DFT results

rhombohedral intermetallic Ca4HoAl15 in R-3m by r2SCAN meta-GGA → ratio of the second-greatest to the greatest of the three principal plasma energies 0.96, share of sunlight that a flat surface absorbs 31 %, transmittance of daylight through a film 10 nm thick 9 %, plasmonic quality −ε1/ε2 at 532 nm 0.78, reflectance at 532 nm 76 %, contrast of the reflectance between polarisations at 532 nm 0 points
rhombohedral Sc2SeS in R3m by r2SCAN meta-GGA (remark: only rough, in a semimetal) → ratio of the second-greatest to the greatest of the three principal plasma energies 1
cubic CaY6SbS7 in F-43m by r2SCAN meta-GGA → ratio of the second-greatest to the greatest of the three principal plasma energies 1, share of sunlight that a flat surface absorbs 64 %, transmittance of daylight through a film 200 nm thick 11 %, plasmonic quality −ε1/ε2 at 555 nm 0.00, reflectance at 555 nm 10 %, contrast of the reflectance between polarisations at 555 nm 0 points
Ga2BiSb in I-42d by r²SCAN+rVV10 (remark: only rough, in a semimetal) → ratio of the second-greatest to the greatest of the three principal plasma energies 0.97
tetragonal magnesium gold gallium silicide (Mg4AuGaSi) in P4/mmm by r2SCAN meta-GGA → ratio of the second-greatest to the greatest of the three principal plasma energies 1, share of sunlight that a flat surface absorbs 37 %, transmittance of daylight through a film 10 nm thick 18 %, plasmonic quality −ε1/ε2 at 300 nm 1.13, reflectance at 300 nm 68 %, contrast of the reflectance between polarisations at 300 nm 8 points
NiCu3Ga4Al4 in R3m by r2SCAN meta-GGA → ratio of the second-greatest to the greatest of the three principal plasma energies 1, share of sunlight that a flat surface absorbs 31 %, transmittance of daylight through a film 10 nm thick 19 %, plasmonic quality −ε1/ε2 at 633 nm 0.45, reflectance at 633 nm 66 %, contrast of the reflectance between polarisations at 633 nm 1 points
Ba10Au5Al in Fmm2 by r2SCAN meta-GGA → ratio of the second-greatest to the greatest of the three principal plasma energies 0.99, share of sunlight that a flat surface absorbs 41 %, transmittance of daylight through a film 200 nm thick 0.00 %, plasmonic quality −ε1/ε2 at 555 nm 0.73, reflectance at 555 nm 56 %, contrast of the reflectance between polarisations at 555 nm 3 points
NbN in Fm-3m by r2SCAN meta-GGA → ratio of the second-greatest to the greatest of the three principal plasma energies 1, share of sunlight that a flat surface absorbs 10 %, transmittance of daylight through a film 10 nm thick 33 %, plasmonic quality −ε1/ε2 at 633 nm 3.59, reflectance at 633 nm 90 %, contrast of the reflectance between polarisations at 633 nm 0 points
tetragonal intermetallic BaMg4Cd2 in P42/mnm by r2SCAN meta-GGA → ratio of the second-greatest to the greatest of the three principal plasma energies 0.85, share of sunlight that a flat surface absorbs 26 %, transmittance of daylight through a film 10 nm thick 26 %, plasmonic quality −ε1/ε2 at 350 nm 1.68, reflectance at 350 nm 71 %, contrast of the reflectance between polarisations at 350 nm 5 points
tetragonal intermetallic SrCa4Ir in I4/m by r2SCAN meta-GGA → ratio of the second-greatest to the greatest of the three principal plasma energies 0.87, share of sunlight that a flat surface absorbs 39 %, transmittance of daylight through a film 10 nm thick 55 %, plasmonic quality −ε1/ε2 at 633 nm 0.92, reflectance at 633 nm 62 %, contrast of the reflectance between polarisations at 633 nm 3 points
LiV2O4 spinel by r2SCAN meta-GGA (remark: only rough, in a semimetal) → ratio of the second-greatest to the greatest of the three principal plasma energies 1
tetragonal intermetallic VRu2Rh8Ir in I4/mmm by r2SCAN meta-GGA → ratio of the second-greatest to the greatest of the three principal plasma energies 1, share of sunlight that a flat surface absorbs 20 %, transmittance of daylight through a film 10 nm thick 8 %, plasmonic quality −ε1/ε2 at 633 nm 0.77, reflectance at 633 nm 79 %, contrast of the reflectance between polarisations at 633 nm 2 points